Simulation summary

| crystal | space group | case | method | result |
|---|---|---|---|---|
| ordered Hf0.5Zr0.5O2 | No. 12 | - | SevenNet-0+D3(BJ) (machine-learned potential) | volume per atom 15 Å³/atom |
| Y3Ru | No. 62 | ε_biax = -3% in the (001) plane | PET-MAD-S 1.6 (machine-learned potential) | strain energy per atom 13.57 meV/atom; average in-plane normal stress (+ tensile, − compressive) -2.803 GPa |
| InAg3O2 | Cmme | at 6 GPa | r²SCAN | volume per atom 16 Å³/atom |
| D03 Fe3Ga | No. 225 | - | PBEsol | enthalpy of formation -0.1 eV/atom |